{"formula": "double perovskite Sr₂NiWO₆(101) surface", "sg": "#87", "xc": "r²SCAN+U", "remark": "may be polar", "specific surface energy [J m⁻²]": 1.83}
{"formula": "monoclinic NbSe₃(101̄) surface", "sg": "#11", "xc": "r²SCAN+rVV10", "specific surface energy [J m⁻²]": 0.20}
{"formula": "cubic YPt₄Ag(111) surface", "sg": "#216", "xc": "r²SCAN+rVV10", "specific surface energy [J m⁻²]": 1.96}
{"formula": "CsCuSe2", "sg": "P21/c", "case": "(100) surface", "xc": "r2SCAN meta-GGA", "specific surface energy [J m⁻²]": 0.11}
{"formula": "SrNi2As2", "sg": "I4/mmm", "case": "(001) surface, no spin", "xc": "r2SCAN meta-GGA", "specific surface energy [J m⁻²]": 0.86}
{"formula": "monoclinic SrAu₂Sb₂(110) surface", "sg": "#11", "xc": "r²SCAN+rVV10", "specific surface energy [J m⁻²]": 0.65}
{"formula": "rhombohedral Nb₄Ru(0001) surface", "sg": "#166", "xc": "r2SCAN meta-GGA", "specific surface energy [J m⁻²]": 2.54}
{"formula": "Tl3In5Se8", "sg": "P422", "case": "(210) surface", "xc": "r²SCAN+rVV10", "remark": "perhaps lowered by a distortion", "specific surface energy [J m⁻²]": 0.40}
{"formula": "monoclinic InSbTe₄(201) surface", "sg": "#12", "xc": "r²SCAN+rVV10", "specific surface energy [J m⁻²]": 0.22}
{"formula": "In2SiO5", "sg": "C2/c", "case": "(10-1) surface", "xc": "r2SCAN meta-GGA", "specific surface energy [J m⁻²]": 0.96}
{"formula": "monoclinic Cu₂HgGeTe₂Se₂(001) surface", "sg": "#5", "xc": "r2SCAN meta-GGA", "specific surface energy [J m⁻²]": 0.35}
{"formula": "tetragonal UIr₂Si₂(103) surface", "sg": "#139", "xc": "r2SCAN meta-GGA", "specific surface energy [J m⁻²]": 1.81}